We ran r²SCAN+rVV10 on C10H18CuN6S2 [P-1] and found that its total magnetic moment per atom is 0.0 μ_B/atom.